Q: What does SevenNet-l3i5 (machine-learned potential) give for Mo3Mn2 [P4/mmm, #123]?
A: The incompressibility is 194 GPa.

Q: What does vdW-DF3-opt2 give for Ru2NiAl2 [I4mm]?
A: The DOS within ~0.2 eV of EF is 1.091 states/eV per atom.

Q: What does PBEsol give for Ag4CaBi2 [C2/m, #12]?
A: The mean first-shell distance ⟨R⟩ for the Ag site is 2.973 Å.

Q: What does r2SCAN give for YNi2Ga [P63/mmc] (-4.5% biaxial strain in the (0001) plane, other dimensions held)?
A: The average distance from each atom to its closest neighbor is 2.455 Å, the shortest center-to-vertex distance in the Ga coordination polyhedron is 2.342 Å and the longest Ga–X distance (X = first-shell neighbor) is 2.342 Å.

Q: What does PBEsol give for PbZrTi2O7 [P2_1/m, #11] (in the unit cell of PbHf2ZrO7)?
A: The harmonic mean of the directional hole effective masses is 2.044 m_0.

Task: estimate the r2SCAN result for La4Bi3Te [P2/c].
Answer: density ρ 7.498 g/cm³, average distance from each atom to its closest neighbor 3.295 Å, a-axis length 8.105 Å, lattice constant b 9.366 Å, lattice parameter c 8.110 Å and conventional-cell β 109.5 °

Task: estimate the r2SCAN result for Ag9Cu3Sn4 [Pm, #6].
Answer: a-axis length 6.030 Å, lattice constant b 4.652 Å, lattice parameter c 10.09 Å, density ρ 9.596 g/cm³, average distance from each atom to its closest neighbor 2.822 Å and conventional-cell β 90.36 °

Q: What does PBEsol give for SnCN2 [R-3m, #166] (in the unit cell of ZnCN2)?
A: The DOS within ~0.2 eV of EF is 0.154 states/eV per atom and the average vF is 6.972 10⁵ m/s.

Task: estimate the r2SCAN result for UOsGa5 [P4/mmm] (+3% biaxial strain in the (100) plane).
Answer: atomic volume 19.0 Å³ per atom

Task: estimate the r2SCAN result for Rh2CoIn [I4/mmm, #139] (remark: doubtful: the cell isn't fully relaxed).
Answer: total magnetic moment per atom 0.74 Bohr magnetons per atom

Task: estimate the PET-OMat-S (machine-learned potential) result for Ta4Cr3 [I4/mmm, #139] (remark: without LO-TO splitting).
Answer: highest-frequency Γ mode without LO–TO splitting 274 cm⁻¹

Task: estimate the HSE06 result for LiMnPO5 [P-1, #2].
Answer: calculated minimum direct energy gap 2.709 eV and largest on-site spin moment 2.789 μB